Simulation summary

| formula | space group | case | method | vacuum work function [eV] |
|---|---|---|---|---|
| TaMoSi2C4 | P3m1, trigonal | (11-20)-oriented surface, 7.8 Å film | GGA-PBEsol | 4.56 |
| La6AlSb2 | - | (10-10)-cut slab, about 7 Å thick (on the ordered crystal's own axes), with Y for the outermost La | HSE06 | 3.05 |